Within DFT-r2SCAN, O_i point defect near the interface of a-HfO2 on a-SiO2 (depth of 4.0 Å in amorphous SiO2 from interface 1, 2 O neighbor(s) in charge state +2, 3 Hf neighbor(s) in charge state -2) (remark: one site in one model; a metastable level in HSE06; the defect moves or rebonds away from this site; not converged with the cell's size; its depth differs with its charge; the same calculation in HSE06 missed its lab check) is found to have a thermodynamic charge-state transition energy (-1/-2) measured from the valence band top of amorphous HfO2 of 0.47 eV.
Al_Hf point defect close to the interface of amorphous HfO2 on amorphous Al2O3 (within a-HfO2, 1.1 Å beyond interface 2, first shell of 6 O) was studied in TASK (remark: one site in one model; the glass itself may hold the carrier; includes a wider rearrangement of the stack; involves a charge at which the stack's own anions bond to each other; not converged with the cell's size; the same calculation in HSE06 missed its lab check), where its thermodynamic charge-state transition energy (+1/-1) measured from the valence band top of amorphous HfO2 equals 0.15 eV.